DFT results

SnGeS3Se (space group P1), -1.5% biaxial strain in the (001) plane | r²SCAN | cell volume per atom: 27 Å³ per atom
orthorhombic TaTiRu2Co2 (space group Imm2, #44) | GGA-PBEsol | formation energy from the elements: -0.2 eV atom⁻¹